Computed values

crystal & symmetry & case & theory & remark & E(1+/2+) - E$_{VBM}$ [eV] & E$_{CBM}$ - E(1+/2+) [eV] & E(0/1+) - E$_{VBM}$ [eV] & E$_{CBM}$ - E(0/1+) [eV] & E(2-/0) - E$_{VBM}$ [eV] & E$_{CBM}$ - E(2-/0) [eV] \\
\hline
CuY$_3$GeS$_7$ & P6$_3$, No. 173 & v$_\text{Ge}$ & r²SCAN with HSE06 band edges & further charges may be stable & 1.03 & 1.83 & 1.15 & 1.71 & 1.23 & 1.63 \\